Simulation summary

[DFT-r2SCAN] RbVWO₆ (No. 149): cohesive energy with spin-orbit coupling = 5.69 eV/atom
[DFT-r2SCAN] Y₂Hf₄Al₃N₃ (No. 15): cohesive energy with spin-orbit coupling = 6.00 eV/atom
[DFT-r2SCAN] Zn₂Pt₃O₈ (No. 12): cohesive energy with spin-orbit coupling = 4.09 eV/atom
[DFT-r2SCAN] V2CoIrSi2 (Pm): cohesive energy with spin-orbit coupling = 5.53 eV/atom
[DFT-r2SCAN] RbIrF₆ (No. 2): cohesive energy with spin-orbit coupling = 3.73 eV/atom
[DFT-r2SCAN] Na₂MgHfO₄ (No. 10): cohesive energy with spin-orbit coupling = 5.50 eV/atom
[DFT-r2SCAN] KNa₂HfF₈ (No. 10): cohesive energy with spin-orbit coupling = 4.56 eV/atom
[DFT-r2SCAN] honeycomb Na₂IrO₃: cohesive energy with spin-orbit coupling = 4.24 eV/atom
[r2SCAN+rVV10] C₁₀H₈N₈Pt (No. 15): cohesive energy with spin-orbit coupling = 5.03 eV/atom
[DFT-r2SCAN] Ca₃Ta₄O₁₂F₂ (No. 166): cohesive energy with spin-orbit coupling = 6.84 eV/atom
[r2SCAN+rVV10] K4HfS4 (P-1): cohesive energy with spin-orbit coupling = 4.08 eV/atom
[DFT-r2SCAN] Ca2HfTiO6 (P21/c): cohesive energy with spin-orbit coupling = 6.73 eV/atom
[DFT-r2SCAN] K3NaPt2O6 (C2/m): cohesive energy with spin-orbit coupling = 3.84 eV/atom
[DFT-r2SCAN] Na₂CaHfO₄ (No. 10): cohesive energy with spin-orbit coupling = 5.60 eV/atom
[DFT-r2SCAN] K₂OsNCl₅ (No. 62): cohesive energy with spin-orbit coupling = 3.52 eV/atom
[DFT-r2SCAN] Li₂PtF₆ (No. 136): cohesive energy with spin-orbit coupling = 3.87 eV/atom
[DFT-r2SCAN] TiTa₂Nb₅ (No. 139): cohesive energy with spin-orbit coupling = 6.41 eV/atom
[r2SCAN+rVV10] C₈H₁₆CuN₈Pt (No. 2): cohesive energy with spin-orbit coupling = 4.42 eV/atom
[r2SCAN+rVV10] OsC₆N₄H₈Cl₄ (No. 2): cohesive energy with spin-orbit coupling = 4.46 eV/atom
[r2SCAN+rVV10] C₁₂H₈O₁₀P₂W₂ (No. 2): cohesive energy with spin-orbit coupling = 5.33 eV/atom
[DFT-r2SCAN] Ca2HfZrN4 (P2/m): cohesive energy with spin-orbit coupling = 6.16 eV/atom
[DFT-r2SCAN] Rb3IrO4 (I4/mmm): cohesive energy with spin-orbit coupling = 3.87 eV/atom
[DFT-r2SCAN] NaLiPtO₃ (No. 11): cohesive energy with spin-orbit coupling = 4.08 eV/atom
[r2SCAN+rVV10] Na₂CaOsCl₈ (No. 10): cohesive energy with spin-orbit coupling = 3.56 eV/atom
[DFT-r2SCAN] Na4IrO5 (I4): cohesive energy with spin-orbit coupling = 3.89 eV/atom
[r2SCAN+rVV10] PtC₈H₁₂S₄ (No. 2): cohesive energy with spin-orbit coupling = 4.42 eV/atom
[DFT-r2SCAN] LuTa₃O₉ (No. 62): cohesive energy with spin-orbit coupling = 7.29 eV/atom